Crystal  Case  Method  Remark  Harm. freq. [cm^-1]  Anharmonic frequency (Morse estimate) [cm^-1]  Harmonic frequency of the deuterated isotopologue (D replacing H) [cm^-1]
SiO2(101) (α-cristobalite, 4.9 single silanols/nm²)  band of the O-H stretch of OH bonded to Si (one mode per cell) at the reacting site before the step O-Ru(C5H5)* + HCOOH → O-Ru(O2CH)* + CpH (earlier: RuCp2 binds at O-H and loses Cp as CpH), 1.6 nm² cell  r2SCAN+rVV10  such values missed their lab check in r2SCAN+rVV10  3775  3585  2749